DFT results

Si3GeC4 (P3m1)
functional: LDA
remark: doubtful: it includes the strain energy of another functional's geometry
relative energy taking the Cm atomic ordering with 42% unlike-species pairs as zero: 3.612 meV atom⁻¹